Calculated properties

Within r2SCAN+rVV10, zinc telluride (ZnTe) (P6_422) is found to have a m*_DOS,e of 0.26 m_0, a smallest principal value of the conduction-band effective mass tensor of 0.12 m_0, a m*_e along the heaviest axis of 0.26 m_0, an energy separation to the next conduction band at the CBM of 1.83 eV, a hole DOS mass of 1.38 m_0 and a hole effective mass in the lightest direction of 0.12 m_0. Measurements on ZnTe (F-43m) find an electron mass of 0.12 m_e (average weighted mass). Measurements on ZnTe (phase not stated) find a hole mass of 0.6 m_e (directional geometric average mass). TaNbSe2Cl2 (Pmn2_1) was studied in r²SCAN, where its m*_DOS,e equals 1.99 m_0, its smallest principal value of the conduction-band effective mass tensor equals 0.70 m_0, its m*_e along the heaviest axis equals 0.74 m_0, its energy separation to the next conduction band at the CBM equals 0.10 eV, its hole DOS mass equals 1.22 m_0 and its hole effective mass in the lightest direction equals 0.54 m_0. Within r2SCAN+rVV10, SiPCl (Pmn2_1) is found to have a m*_DOS,e of 1.03 m_0, a smallest principal value of the conduction-band effective mass tensor of 0.13 m_0, a m*_e along the heaviest axis of 9.31 m_0, an energy separation to the next conduction band at the CBM of 1.58 eV, a hole DOS mass of 4.84 m_0 and a hole effective mass in the lightest direction of 1.09 m_0. Within r²SCAN, BaCuInSe3 (Cmcm) is found to have a m*_DOS,e of 0.14 m_0, a smallest principal value of the conduction-band effective mass tensor of 0.13 m_0, a m*_e along the heaviest axis of 0.20 m_0, an energy separation to the next conduction band at the CBM of 1.53 eV, a hole DOS mass of 2.78 m_0 and a hole effective mass in the lightest direction of 0.70 m_0.